First-principles data

- La2IrIn8 (P4/mmm, #123): HSE06 density of states within about 0.4 eV of the Fermi level 0.335 states/eV per atom
- Mg2YCu2Ge2 (R-3m), (11-20) surface, 8.4 Å film: HSE06 (remark: doubtful: it includes the strain energy of another functional's geometry) surface energy 1.09 J/m2
- Sr2NiCu3Si2 (P3m1), (11-20) surface, 10.2 Å film: PBEsol theoretical band gap 0.00 eV
- AgSnInSe3 (Cmcm, #63): PBEsol mean electron mass 0.20 m_e
- ordered RhZn2Ge0.5Si0.5(11-20) slab (P-6m2, #187), 10.2 Å film: r2SCAN mean distance to the nearest neighbour 2.445 Å, distance between the film's outermost nuclei 8.530 Å, shortest distance between two atoms 2.239 Å
- Rb2ReCl6(111) slab (Fm-3m, #225), 17.2 Å film: r2SCAN+D3(BJ) (remark: not the ground state) net moment 0.33 μB/atom
- YScN2 (Cmmm, #65), phosphorus dopant on a nitrogen site (site 4 of 4), 1 in 24: HSE06 (remark: doubtful: it includes the strain energy of another functional's geometry) substitution energy 2.59 eV
- Ni3Cu7 (C2/m): r2SCAN+rVV10 volume 10.9 Å³/atom